Computed values

When AlBP2 (11-20) (No. 156) (13.9-Å-thick slab) is calculated with HSE06@PBE, the ionization potential (IP) is 4.97 eV.

When a nanosheet of Sb2Se3 is calculated with PBE, the ionization potential (IP) is 5.22 eV.

We ran PW91 on the (100) surface of Ga2NP (Pmn21) (3.5 Å film) and found that its ionization potential (IP) is 5.57 eV.

We ran HSEsol on the (0001) surface plane of geikielite (TiMgO3) (4.6-Å-thick slab) and found that its ionization potential (IP) is 5.99 eV.

When a nanosheet of SnGeSe2 (No. 11) (1 monolayer) is calculated with HSE06@PBE (remark: doubtful), the ionization potential (IP) is 4.57 eV.

When the (110) surface of MgZnO2 (P4/mmm) (8.5 Å film) is calculated with r²SCAN+D4, the ionization potential (IP) is 4.59 eV.

We ran LDA on the (010) surface plane of cadmium mercury sulfide Cd5HgS6 (No. 8) (12.6-Å-thick slab) and found that its ionization potential (IP) is 5.92 eV.

When the (100) surface plane of Ga2AlBi3 intermetallic (No. 119) (9.0-Å-thick slab) is calculated with PBEsol, the ionization potential (IP) is 4.19 eV.

We ran r2SCAN on SrSO3 (010) (No. 11) (15.7-Å-thick slab) and found that its ionization potential (IP) is 5.99 eV.

We ran HSE06@PBE on the (110) surface plane of cubic diamond (C) (6.3 Å layer with hydrogen surface passivation) and found that its ionization potential (IP) is 3.89 eV.

We ran PBE0@PBE on the (11-20) surface plane of aluminum gallium arsenide Al2GaAs3 (No. 156) (6.0-Å-thick slab) and found that its ionization potential (IP) is 5.99 eV.

We ran PBE0@PBE on beta-TaNO (001) (No. 14) (10.3-Å-thick slab) and found that its ionization potential (IP) is 8.04 eV.

We ran r2SCAN on a nanosheet of indium sulfide InS and found that its ionization potential (IP) is 6.00 eV.

When the (010) surface plane of magnesium cadmium zinc telluride MgCdZn2Te4 (No. 8) (11.2-Å-thick slab) is calculated with WC, the ionization potential (IP) is 5.38 eV.

We ran PBEsol on the (100) surface plane of indium aluminum phosphide In2Al3P5 (No. 44) (6.0-Å-thick slab) and found that its ionization potential (IP) is 5.52 eV.

We ran PBEsol on a nanosheet of Ga2In4TeSe5 and found that its ionization potential (IP) is 5.48 eV.

When the (10-10) surface plane of indium scandium sulfide InScS3 (No. 194) (3.6-Å-thick slab) is calculated with PBE, the ionization potential (IP) is 6.24 eV.

When a nanosheet of Hf2SSe3 (No. 6) (1 monolayer) is calculated with HSE06@PBE, the ionization potential (IP) is 6.14 eV.

We ran PBE on the (110) surface plane of magnesium oxide MgO (18.0-Å-thick slab) and found that its ionization potential (IP) is 4.67 eV. Measurements on MgO (Fm-3m) find an ionisation energy of 6.7 eV (MIES).

We ran PBE on zincblende BP (110) (20.9-Å-thick slab) and found that its ionization potential (IP) is 5.48 eV.

We ran RPBE on wurtzite SiC (10-10) (10.7 Å layer with hydrogen surface passivation) and found that its ionization potential (IP) is 4.90 eV.

We ran HSE06 on a sheet of HfSnZr2O8 and found that its ionization potential (IP) is 9.10 eV.

We ran PBEsol+D3(BJ) on alpha-Al2O3 (0001) (No. 167) (6.6-Å-thick slab) and found that its ionization potential (IP) is 6.99 eV.

When Mg5S4Te (11-20) (No. 166) (3.8-Å-thick slab) is calculated with RPBE, the ionization potential (IP) is 4.98 eV.